DFT results

The (11-20) surface of CoNiCu3 (R3m) (6.2 Å film) was studied in HSE06, where its calculated electronic band gap equals 0.00 eV.
Within r²SCAN+SOC, the (001) surface plane of tetragonal Ti2Nb (I4/mmm, no. 139) (slab thickness = 8.7 Å) is found to have a calculated electronic band gap of 0.00 eV. Measurements on bulk Ti2Nb (phase not stated) find a band gap of 0 eV (a metal, no gap).